Computed values

Compound & Space group & Case & Functional & Remark & Result & experiment \\
\hline
Zn$_{3}$TeS$_{2}$ & I2$_{1}$2$_{1}$2$_{1}$ & - & DFT-r2SCAN & - & lowest q = 0 optical phonon frequency ν$_{opt}$ (minus sign if imaginary) 52.38 cm-1 & - \\
Be$_{5}$Zr & P6/mmm & - & HISS & - & electronic DOS in a window of about ±0.2 eV centered on the Fermi energy 0.195 states/eV per atom & - \\
LiBa$_{4}$CuC$_{2}$O$_{10}$ & I$\bar{4}$2m & +1.5% uniaxial deformation along [100], cell otherwise fixed & DFT-HSE06 & - & average distance from each atom to its closest neighbor 1.806 Å; shortest center-to-vertex distance in the O coordination polyhedron 1.278 Å; longest O bond length in the first coordination shell 1.846 Å & - \\
MoCu$_{3}$Zn$_{2}$ & P4/mmm & - & DFT (LDA) & doubtful: it includes the strain energy of another functional's geometry & ΔH$_{f}$ 0.01 eV/atom & - \\
NbS & Pm$\bar{3}$m & - & PBEsol+DMFT & - & highest long-lived on-site d-electron moment in the paramagnetic (PM) phase 0.137 μ_B; maximum instantaneous local moment of a d shell 1.739 μ_B; mass enhancement factor 1.174 & - \\
RbBaP & F$\bar{4}$3m & - & DFT-PBEsol & - & bulk modulus B$_{0}$ 25 GPa & - \\
YbPtSb & F$\bar{4}$3m & - & DFT-r2SCAN & - & cell parameter a 6.572 Å; mass per unit volume 11.47 g/cm^3; average distance from each atom to its closest neighbor 2.846 Å; average distance between Pt and its 8 nearest neighbours 2.846 Å & a = 6.47 Å (half-Heusler MgAgAs type, X-ray diffraction) \\
Y$_{6}$Mg$_{2}$AlIn$_{3}$ & I4mm & - & PET-MAD-S 1.6 (machine-learned potential) & - & volume 26.3 A^3/atom & - \\